Simulation summary

Task: estimate the rev-vdW-DF2 result for the band of the bend of OH bonded to Si (the 2nd highest in wavenumber of 6 such; one mode per cell) at the reacting site before the step Si-O-H* + HfCl4 → Si-O-HfCl3* + HCl (earlier: SiCl4 binds at O-H and loses Cl as HCl, then H2O replaces the grafted group's Cl with OH, releasing HCl (three times)) on α-cristobalite SiO2(101) surface with 4.9 single silanol groups per nm² (A_cell = 1.6 nm²) (remark: not checked against measurements).
Answer: integrated IR absorption intensity per cell, polarised along the surface normal 13 km/mol

Q: What does rev-vdW-DF2 give for the band of the symmetric N-H stretch of weakly hydrogen-bonded NH2 bonded to Si (one mode per cell) at the reacting site before the step N-H* + HfCl4 → N-HfCl3* + HCl on amorphous Si3N4 surface terminated with 4.3 NH2 and 4.3 NH groups per nm² (A_cell = 1.2 nm²) (remark: not checked against measurements; one small patch, and a learned potential made the glass)?
A: The integrated IR absorption intensity per cell, polarised along the surface normal is 3.0 km/mol.

Task: estimate the r²SCAN+rVV10 result for the band of the bend of SiH bonded to three Si (4 modes per cell) at the reacting site before the step Br* + H* → HBr(g) (at two bonded surface atoms (Ge-Br and Ge-H)) on Si(110) covered with hydrogen except at the reacting site (A_cell = 1.3 nm²) (remark: not checked against measurements).
Answer: integrated IR absorption intensity per cell, polarised along the surface normal 1.6 km/mol